When the (11-20) surface of TaNbC (P3m1) (7.8 Å film) is calculated with PBE, the surface energy σ is 3.23 J m-2. When a (0001) film of Re3Ni (about 9 Å thick, with Pt for the outermost Ni) is calculated with PBE, the density of states within about 0.2 eV of the Fermi energy is 0.592 states/eV per atom. When a neutral vacant Cd site in BaCdFP (P4/nmm) (32-atom simulation cell) is calculated with PBE+D3(BJ) (remark: doubtful: the moment doesn't fit the electron count, so bands are partly filled on this k-mesh), the net magnetic moment of the simulation cell (spin only) is 0.659 μB and the largest local magnetic moment (spin contribution) is 0.088 μB. When a neutral vacant C site (site 1 of 2) in C3GePb4 (P-4m2) (32-atom supercell, referenced to the pure elements) is calculated with rev-vdW-DF2 (remark: doubtful: it includes the strain energy of another functional's geometry), the energy of formation is -3.44 eV. We ran PBEsol on a (10-10)-oriented surface of CSi (P6_3/mmc) (9.9 Å slab) and found that its work function φ is 6.05 eV. In the lab, CSi (6H, P63mc) shows a work function of 4.7 eV (300 K, n-type). When C2Hf2N3Nb2Ti (Imm2) is calculated with PET-OMat-S (machine-learned potential), the v_t (polycrystal) is 3.874 km s⁻¹ and the elastic-constant Debye temperature T_D is 571.5 K. When a neutral vacant Sn site (site 7 of 9) in SiSn9 (Cm) (supercell of 30 atoms, under tin-rich conditions) is calculated with PBEsol, the energy of formation is 1.60 eV. When a (010)-oriented surface of Al2GaInN4 (Cm) (6.5 Å slab) is calculated with PET-MAD-S 1.6+D3(BJ) (machine-learned potential), the surface energy σ is 2.12 J m-2. When a freestanding sheet of S4Se2W3 (Cm) (2-layer stack) is calculated with PET-MAD-S 1.6+D3(BJ) (machine-learned potential), the cleavage energy E_cl is 0.51 J m-2. We ran PET-MAD-S 1.6+D3(BJ) (machine-learned potential) on a (100)-oriented surface of O2Zr (Pca2_1) (8.0 Å slab) and found that its surface energy σ is 1.67 J m-2. Measurements on O2Zr (monoclinic, P21/c) find a mean surface energy of 2.9 J/m² (surface enthalpy, hydrated surface, averaged over facets, calorimetry on nanoparticles). When a (110)-oriented surface of orthorhombic tridymite (O2Si) (C222_1) (13.2 Å slab) is calculated with PBEsol+D3, the electron affinity (EA) is 4.53 eV. Measurements on O2Si (amorphous) find an electron affinity of 0.9 eV (300 K, approximate). When a (11-20)-oriented surface of NiAs-type CrTe (P6_3/mmc) (4.0 Å slab) is calculated with r2SCAN (remark: doubtful: it includes the strain energy of another functional's geometry), the surface energy σ is 0.27 J m-2. When a (100) slab of O2Sn (ca. 11 Å thick) is calculated with PBEsol, the electron affinity (EA) is 6.49 eV. We ran LDA on Zr substituting for Nb in ferroelectric LiNbO3 (R3c) (1 in 8) and found that its lattice constant a is 5.087 Å, its c-axis length is 13.77 Å, its avg. dopant–NN distance (6 neighbors) is 2.069 Å and its volume change per atom is 1.168 %. We ran HSE06@PBE on a (11-20)-oriented surface of α-GaLiO2 (8.7 Å slab) and found that its electron affinity (EA) is 2.99 eV. When a freestanding sheet of S2Ta is calculated with r2SCAN, the Γ-point frequency of the computational cell's topmost phonon branch is 398.4 cm⁻¹.